DFT results

Calculations on Sb-for-Si substitution at the (101) twin interface in MnP-type NiSi (most energetically favourable site, 1 impurity atom per 1.01 nm²) with r2SCAN yield a minimum Sb-Ni distance from the solute of 2.39 Å, a minimum Sb-Si distance from the solute of 2.87 Å, an atoms-in-molecules (AIM) charge of the Sb solute atom of 0.42 e and a Sb solute Voronoi volume of 15.3 Å^3.